Computed values

compound; space group; case; functional; remark; result
HfMoS2TeSe; Imm2, #44; -; r2SCAN meta-GGA; -; E_form -0.98 eV per atom
CaNi4Sb2(001) surface; P42/mnm, #136; 9.8 Å film; HSE06 hybrid DFT; -; DOS within ~0.2 eV of E_F 0.596 states/eV per atom
Zr4S2Se5Te; P3m1; Br substituting for Te, 1 in 4; HSE06+D3(BJ); -; DOS within ~0.4 eV of E_F 0.196 states/eV per atom
Ag3Cu2Al3; R3m; Hg substituting for Al (next to 9 Al and 3 Cu), 1 in 12; GGA-PBEsol; -; DOS within ~0.4 eV of E_F 0.281 states/eV per atom
Mg8LaZn4; I4/mmm, #139; In on the Zn site (site 1 of 2), 1 in 16; r2SCAN meta-GGA; doubtful; DOS within ~0.4 eV of E_F 0.304 states/eV per atom
CdZnTe2(110) surface; Pmc21, #26; 7.7 Å film; GGA-PBEsol; -; electron affinity 3.72 eV
InGa3N2Sb2(11-20) surface; R3m, #160; 9.5 Å film; BEEF-vdW; doubtful: it includes the strain energy of another functional's geometry; surface energy γ -0.09 J/m^2
Ag4TeSe3S2; Cm; -; r2SCAN meta-GGA; -; E_form -0.06 eV per atom
InBi(101) surface; P4/nmm, #129; 3.5 Å film; HSE12+SOC; doubtful: it includes the strain energy of another functional's geometry; surface energy γ 0.32 J/m^2
Hf4C2SbAs; P-6m2, #187; -; GGA-PBEsol; -; volume per atom 16.2 Å³/atom
Ba2AuIn3Al4; P-4m2, #115; neutral N interstitial, 30-atom cell; r2SCAN meta-GGA; -; maximum host-atom displacement Δr_max 0.438 Å
CsCl-type LiTl(110) surface; -; 16.9 Å film; mBEEF; -; DOS within ~0.2 eV of E_F 0.330 states/eV per atom
ZrNiCuAl; P-6m2, #187; Na on the Zr site (8-fold site), 1 in 8; r2SCAN+SOC; -; ΔE_sub 2.53 eV
Fe3PtNi2(100) surface; Pmma, #51; 5.5 Å film; r2SCAN meta-GGA; -; "DOS within ~0.2 eV of E_F 0.747 states/eV per atom; spin polarization near E_F -72.53 %; largest on-site spin moment 3.319 μ_B"
Ba4SrCa2; R-3m, #166; Ta on the Ca site, 12.5% Ta; r2SCAN meta-GGA; -; "length of lattice vector a 6.678 Å; unit cell dimension c 28.94 Å; average nearest-neighbor distance at the 8-coordinate dopant site 3.639 Å; relative change in mean atomic volume -4.931 %"
RhAsTe; P213; -; BEEF-vdW; -; "longitudinal sound speed in the polycrystalline material 4.918 km s⁻¹; transverse acoustic velocity v_T in polycrystalline form 2.884 km s⁻¹; Debye temperature from elastic wave velocities 347.1 K"